DFT results

| crystal | case | method | remark | initial-state In 1s core-level shift (CLS) from the mean In binding energy in the defect-free film [eV] | ΔEB(In 1s, initial state) with respect to the same site in the defect-free cell [eV] |
|---|---|---|---|---|---|
| amorphous In-Zn mixed oxide with a molar In-to-Zn ratio of 1:1 | In atom (bonded to 5 O; 3.95 Å from the defect) at interstitial H (charge -1; as a hydroxyl; nearest metals Zn at 2.5 Å, Zn at 2.6 Å, Zn at 2.7 Å, In at 2.8 Å and Zn at 3.0 Å) | DFT-r2SCAN | not checked against measurements; a learned potential made the glass; it may ionize in a larger cell; metals trap two of the electrons, and in HSE06 such forms are almost never as stable as charge +1; includes a lasting rearrangement of the glass; without the cell's charged background, about 0.2 eV higher per unit of positive charge; with the core hole its sign may differ | 0.20 | 0.09 |
| non-crystalline InGaZnO₄ formed by cooling at 270 kelvin per picosecond | In atom (bonded to 6 O; to 5 O without the defect; 3.29 Å from the defect) at interstitial H (charge -1; as H on metal; nearest metals In at 1.8 Å, Zn at 2.0 Å, Zn at 2.5 Å, Ga at 3.2 Å and Zn at 3.2 Å) | DFT-r2SCAN | not checked against measurements; a learned potential made the glass; usually not the lowest form at this charge; includes a lasting rearrangement of the glass; without the cell's charged background, about 0.2 eV higher per unit of positive charge; with the core hole its sign may differ | -0.29 | -0.57 |